Formula & System & Method & Remark & Nuclear quadrupole coupling constant C_Q of ¹⁷O [MHz] \\
\hline
low-density non-crystalline InGaZnO₄ (mass density 4.75 g/cm³) & O atom (bonded to 2 In and 1 Zn; 3.50 Å from the defect) at an O vacancy holding two H (charge +2; as one H on metal and a hydroxyl; the missing O was bonded to 1 In and 3 Zn; nearest metals Zn at 1.9 Å, In at 1.9 Å, Zn at 2.0 Å, Zn at 3.1 Å and Zn at 3.2 Å) & HSE06 on r2SCAN geometries & such values missed their lab check; a learned potential made the glass & -4.89 \\